Simulation summary

| Formula | Symmetry | Theory | Remark | Result | measured |
|---|---|---|---|---|---|
| rhombohedral Co3Ni2 | R-3m | DFT (r2SCAN) | - | net magnetic moment μ 1.38 μB/atom | Co0.6Ni0.4 (alloy, Fm-3m): saturation moment per atom 1.33 μB |
| Pd2PtIn3 | P-3m1 | DFT (r2SCAN) | without LO-TO splitting | highest phonon wavenumber at q = 0 (without LO–TO splitting) 152 cm^-1 | - |